Simulation summary

r²SCAN+rVV10 predicts that LiZnP in F-43m has a shear modulus of elasticity of 58 GPa and an elastic modulus of 138 GPa.